## Al8BGe5 (R-3m, rhombohedral)
DFT (PBEsol) results
ρ_calc: 3.464 g/cm3
⟨dNN⟩: 2.453 Å
cell length a: 3.939 Å
unit-cell edge length c: 63.11 Å
first-shell ⟨d⟩ at the Ge site: 2.513 Å

## GeSi5 (C2/m, monoclinic), uniaxial strain ∥ [010]: +2%
GW (G0W0 from PBE) results
calculated lowest direct bandgap: 1.069 eV

## YInN2 (R-3m)
DFT-LDA results
incompressibility: 185 GPa

## Ag3AsSe3 (R3c, rhombohedral), (0001) biaxial strain, ε = -3%
DFT (PBE) results
ε⊥ (normal to the (0001) plane): 6.046 %

## CoFe2O4 (cobalt iron oxide) (F-43m, cubic)
DFT (PBE) results
net magnetization: 1.16 μB/atom
experiment: CoFe2O4 (spinel, Fd-3m): saturation moment per atom = 0.529 μB (0 K)

## SiO2 (Fddd, orthorhombic)
r2SCAN meta-GGA results
remark: doubtful: it includes the strain energy of another functional's geometry
formation energy from the elements: -3.04 eV per atom
experiment: SiO2 (phase not stated): formation enthalpy = -910.7 kJ/mol (298 K)

## ordered AlSb0.5As0.5 (P-4m2, tetragonal), at 4 gigapascals
DFT (PBE) results
calculated band-gap energy: 0.71 eV

## WMo2Si6 (tungsten molybdenum silicide) (C222, orthorhombic), uniaxial strain ∥ [010]: -4.5%
r2SCAN meta-GGA results
remark: doubtful: the gap is so narrow that the bands may be crossed or inverted
calculated band-gap energy: 0.12 eV

## RuPBr (P-6m2, hexagonal), at 1 gigapascals
rVV10 results
near-Fermi-level density of states (DOS, window half-width ≈ 0.2 eV): 0.606 states/eV per atom
spin polarization near EF: 12.05 %
largest local spin magnetic moment μ_spin: 2.758 μ_B

## Pb2BiTaO6 (lead bismuth tantalum oxide) (P4/mmm, tetragonal)
DFT (PBEsol) results
cell length a: 4.210 Å
unit-cell edge length c: 8.461 Å
ρ_calc: 9.967 g/cm3
⟨dNN⟩: 2.222 Å

## Ge2VSbTe5 (P3m1, trigonal)
r2SCAN meta-GGA results
DOS(EF): 0.454 states/eV per atom
spin polarization near EF: 86.68 %
largest local spin magnetic moment μ_spin: 2.329 μ_B

## Ru-Ir compound RuIr (R-3m, rhombohedral), [0001]–[1-100] shear strain: +2.4%
r2SCAN meta-GGA results
⟨dNN⟩: 2.686 Å
shortest Ir–X distance (X in the first shell): 2.686 Å
distance from Ir to its farthest first-shell neighbor: 2.732 Å